DFT results

r2SCAN gives ErGa4 (space group Cmmm, no. 65) a crystallographic density Dx of 8.00 g/cc, an E_compound − E_competing phases of 60 meV per atom and a D(EF) of 0.29 per eV per atom.

r2SCAN gives AlLaNi4 (space group P-6m2, no. 187) a crystallographic density Dx of 7.53 g/cc, an E_compound − E_competing phases of 53 meV per atom, an E_coh of 4.72 eV per atom and a D(EF) of 0.59 per eV per atom.

r2SCAN gives LiO5SiU (space group Cc, no. 9) a crystallographic density Dx of 5.29 g/cc, an E_compound − E_competing phases of 6 meV per atom and an E_coh of 6.37 eV per atom.

r2SCAN+rVV10 predicts that LiInTe2 (space group P-4m2) has a crystallographic density Dx of 4.82 g/cc, an E_compound − E_competing phases of 7 meV per atom and an E_coh of 3.06 eV per atom. When LiInTe2 (tetragonal, I-42d) is measured, the density is 4.87 g/cm³.

r2SCAN+rVV10 gives AuNa3Sr (space group Pmmn, no. 59) a crystallographic density Dx of 3.43 g/cc, an E_compound − E_competing phases of 17 meV per atom, an E_coh of 2.13 eV per atom and a D(EF) of 0.50 per eV per atom.

r2SCAN+U gives Cs2I6NiV (space group Fm-3m, no. 225) a crystallographic density Dx of 4.99 g/cc and an E_compound − E_competing phases of 96 meV per atom.

r2SCAN predicts that LiMgSb (space group P63mc, no. 186) has a crystallographic density Dx of 3.47 g/cc, an E_compound − E_competing phases of 77 meV per atom and an E_coh of 2.57 eV per atom.

r2SCAN+rVV10 predicts that Br4Cs2S (space group P4/mmm, no. 123) has a crystallographic density Dx of 3.61 g/cc, an E_compound − E_competing phases of 84 meV per atom and an E_coh of 2.65 eV per atom.

r2SCAN gives H2HgSc2 (space group I4/mmm, no. 139) a crystallographic density Dx of 7.08 g/cc, an E_compound − E_competing phases of -45 meV per atom, an E_coh of 3.33 eV per atom and a D(EF) of 0.27 per eV per atom.

r2SCAN predicts that CsSb3Zn4 (space group R-3c, no. 167) has a crystallographic density Dx of 5.61 g/cc, an E_coh of 1.97 eV per atom and a D(EF) of 0.183 per eV per atom.

r2SCAN gives SrCuGe (space group P63/mmc) a crystallographic density Dx of 5.30 g/cc, an E_compound − E_competing phases of 18 meV per atom, an E_coh of 3.65 eV per atom and a D(EF) of 0.74 per eV per atom.

r2SCAN+rVV10 gives Hg9Se (space group R-3m) a crystallographic density Dx of 12.30 g/cc, an E_coh of 0.96 eV per atom and a D(EF) of 0.30 per eV per atom.

r2SCAN+D4 gives Te2I (space group Pbam) a crystallographic density Dx of 6.10 g/cc, an E_compound − E_competing phases of 158 meV per atom and a D(EF) of 0.57 per eV per atom. As measured, Te2I (Pnma) has a density of 5.86 g/cm³ (single crystal, observed density, direct density measurement).

r2SCAN gives Nd3O7Ta (space group Cmc21, no. 36) a crystallographic density Dx of 7.54 g/cc and an E_compound − E_competing phases of -35 meV per atom.

rev-vdW-DF2 predicts that BiBrSb2Te (space group R3m, no. 160) has a crystallographic density Dx of 6.43 g/cc and an E_compound − E_competing phases of 36 meV per atom.

r2SCAN predicts that Th2Sn (space group I4/mcm) has a crystallographic density Dx of 10.29 g/cc, an E_coh of 5.56 eV per atom and a D(EF) of 0.658 per eV per atom.

r2SCAN gives Ra3Al2Ge2 (space group Immm) a crystallographic density Dx of 6.05 g/cc, an E_compound − E_competing phases of -17 meV per atom, an E_coh of 3.21 eV per atom and a D(EF) of 0.39 per eV per atom.

r2SCAN predicts that CsO4SnV (space group P3m1, no. 156) has a crystallographic density Dx of 3.74 g/cc, an E_compound − E_competing phases of 13 meV per atom and an E_coh of 5.07 eV per atom.

r2SCAN predicts that Nb2CN (space group R-3m) has a crystallographic density Dx of 8.00 g/cc, an E_coh of 7.20 eV per atom and a D(EF) of 0.423 per eV per atom.

r2SCAN predicts that Co4Ge3LaP9 (space group R3, no. 146) has a crystallographic density Dx of 5.81 g/cc, an E_coh of 4.38 eV per atom and a D(EF) of 0.011 per eV per atom.

r2SCAN gives Li2Pd3 (space group R-3m) a crystallographic density Dx of 7.92 g/cc, an E_coh of 3.42 eV per atom and a D(EF) of 0.452 per eV per atom.

r2SCAN gives BaMg2Pd (space group Cmcm, no. 63) a crystallographic density Dx of 4.43 g/cc, an E_compound − E_competing phases of -24 meV per atom, an E_coh of 2.82 eV per atom and a D(EF) of 0.60 per eV per atom.

r2SCAN gives BiO2TeY (space group I4mm, no. 107) a crystallographic density Dx of 7.71 g/cc, an E_compound − E_competing phases of 145 meV per atom and an E_coh of 4.97 eV per atom.

r2SCAN+rVV10 gives magnesium chloride bromide (space group P3m1, no. 156) a crystallographic density Dx of 3.19 g/cc, an E_compound − E_competing phases of 11 meV per atom and an E_coh of 3.49 eV per atom.

PBEsol predicts that Al4P3Si9 (space group P-4m2, no. 115) has a crystallographic density Dx of 2.29 g/cc and a D(EF) of 0.06 per eV per atom.

r2SCAN gives Mg4ZnTe5 (space group R3m) a crystallographic density Dx of 4.06 g/cc, an E_compound − E_competing phases of 13 meV per atom and an E_coh of 2.92 eV per atom.

r2SCAN predicts that chromium selenide bromide (space group Pmmn, no. 59) has a crystallographic density Dx of 4.64 g/cc, an E_compound − E_competing phases of -8 meV per atom and an E_coh of 3.40 eV per atom.

r2SCAN gives F6KLuRb2 (space group P21/c, no. 14) a crystallographic density Dx of 4.29 g/cc, an E_compound − E_competing phases of -5 meV per atom and an E_coh of 4.76 eV per atom.

r2SCAN gives Be13Mg (space group Fm-3c, no. 226) a crystallographic density Dx of 1.83 g/cc, an E_compound − E_competing phases of 0 meV per atom, an E_coh of 3.65 eV per atom and a D(EF) of 0.10 per eV per atom. Experimentally, Be13Mg (Fm-3c) has a density of 1.788 g/cm³ (X-ray density).

PBEsol predicts that NdPtSb (space group P63mc, no. 186) has a crystallographic density Dx of 10.92 g/cc and a D(EF) of 0.23 per eV per atom.

r2SCAN gives Ca2NaO4Sc (space group Fmm2, no. 42) a crystallographic density Dx of 3.43 g/cc and an E_coh of 5.69 eV per atom.

r2SCAN gives LuNaSi (space group F-43m, no. 216) a crystallographic density Dx of 4.90 g/cc and an E_coh of 3.59 eV per atom.